Calculated properties

r²SCAN+rVV10 on rescaled r²SCAN geometries gives F trapped at a vacancy of Ti in Ti₂AlN in P6₃/mmc (remark: not checked against measurements) a log10 of the vacancies per host atom needed to trap half of the F (100 °C) of -14.0, a log10 of the vacancies per host atom needed to trap half of the F (400 °C) of -8.0 and a log10 of the vacancies per host atom needed to trap half of the F (800 °C) of -5.2.